We ran r2SCAN+rVV10 on cubic In7AlP8 (F-43m) and found that its total magnetic moment per atom is 0.00 μB/atom.

When orthorhombic Cs2Mg3Te4 (Ibam) is calculated with r2SCANh (remark: without LO-TO splitting), the highest phonon wavenumber at q = 0 (without LO–TO splitting) is 308 cm^-1.

We ran r2SCAN+rVV10 on cubic CaLa2Se4 (Fd-3m) and found that its atomic volume is 34.0 Å3/atom.

We ran hybrid DFT (HSE06) on chalcopyrite AIS and found that its theoretical electronic band gap is 1.52 eV. As measured, it has a band gap of 1.87 eV (chalcopyrite, direct).

When tetragonal Al2GeSe (I-42d) is calculated with full matrix elements in PBEsol, on HSE06's bands, the electron mobility calculated with full electron–phonon matrix elements is 270 cm²/Vs and the hole mobility μh (full matrix elements) is 55 cm²/Vs.

We ran DFT (r2SCAN) on cubic MgAuSb (F-43m) and found that its total magnetic moment per atom is 0.00 μB/atom.

When calcium scandium germanate garnet is calculated with Meep, on r2SCAN with the gap of HSE06, the polarization extinction ratio (PER) of the wire grid at 193 nm is 2.8 dB and the transmission of the wire grid at 193 nm is 82 %.

When ZnBe2Se3 (Cc) is calculated with ensemble Monte Carlo (on r2SCAN's valleys corrected by HSE06), the percentage fall in electron velocity from its maximum on doubling the field is 11 %, the peak drift velocity vp of electrons is 1.38 10⁷ cm/s, the electric field to reach 90% of the maximum electron drift velocity is 80 kV/cm, the MC-simulated electron mobility μn along the applied field is 340 cm²/Vs, the average carrier energy for electrons under a 100 kV/cm applied field is 0.125 eV and the average electron velocity over the first 50 nm at 100 kV/cm is 1.34 10⁷ cm/s.

When tetragonal BaZnSb2 (I4/mmm) is calculated with DFT (r2SCAN), the G is 25 GPa and the Young's modulus E is 62 GPa.

When rhombohedral bismuth triselenide is calculated with r2SCAN+D4, the formation enthalpy is -0.44 eV/atom. Experimentally, it has a formation enthalpy of -140.2 kJ/mol.

When orthorhombic Y2B4C (Pbam) is calculated with r2SCAN, with independent particles, the film extinction coefficient at 365 nm is 1.71 and the film refractive index at 365 nm is 2.48.

We ran DFT (r2SCAN) on bcc Fe (Im-3m) and found that its formation enthalpy is 0.00 eV/atom.